Simulation summary

AgZnMn4Se8 (F-43m, #216) by HSE06 → calculated VBM–CBM gap 0.00 eV
HfNb2Mo (F-43m) by r2SCAN → K_0 172 GPa
TbFeGe (P4/nmm, #129) by r2SCAN (remark: 4f moments left out) → net magnetization 0.92 μB per atom
HoTiGe (P4/nmm, #129) by r2SCAN → formation energy -0.81 eV atom⁻¹